First-principles data

Q: What does r2SCAN+rVV10 give for the reaction PbH* + F* → Pb vacancy + PbHF(g) at a top Pb atom (originally bonded to 7 F) on beta-PbF2 (111) (1.35 nm² cell) (remark: not checked against measurements; may include a rearrangement of the surface; the vacancy's form may be peculiar to r2SCAN+rVV10)?
A: The desorption energy (E_des) of the etch product is 2.41 eV.

Q: What does r2SCAN+rVV10 give for the reaction In(OiPr)2* + F* → In vacancy + InF(OiPr)2(g) at a top In atom (originally bonded to 3 O and 3 F) on fluorinated (111) facet of bixbyite In2O3 carrying 3.4 F per square nanometre (1.78 nm² cell) (remark: not checked against measurements)?
A: The desorption energy (E_des) of the etch product is 7.26 eV.